DFT results

1. methylated a-SiO₂ slab modeling SiOCH, bearing 2.8 Si-CH₃ groups and 1.4 OH groups per nm², reaction O-H* + SiH2(NEt2)2 → O-SiH(NEt2)2* + H2 (SiH2(NEt2)2 = bis(diethylamino)silane), 1.45 nm² cell, gas at 10 Pa: transition-state theory on optB88-vdW//r2SCAN+rVV10 (remark: r2SCAN+rVV10 missed its lab check on sticking probabilities; one patch of a glass that a learned potential made; the slab may have a lower form; with estimated vibrations) log10 of the site-normalized net reaction rate in s⁻¹ at 150 °C, with competing channels neglected -7.0, log10 of the site-normalized net reaction rate in s⁻¹ at 250 °C, with competing channels neglected -6.3, log10 of the site-normalized net reaction rate in s⁻¹ at 350 °C, with competing channels neglected -5.8, log10 of the site-normalized net reaction rate in s⁻¹ at 450 °C, with competing channels neglected -5.5
2. isolated neutral Mg–Sr diatomic system, lowest electronic state found, spin-unrestricted: scalar-relativistic r2SCAN ⟨S²⟩ at 0.2 Å 0.00, ⟨S²⟩ at 0.25 Å 0.00, ⟨S²⟩ at 0.3 Å 0.00, ⟨S²⟩ at 0.35 Å 0.00, ⟨S²⟩ at 0.4 Å 0.00, ⟨S²⟩ at 0.45 Å 0.00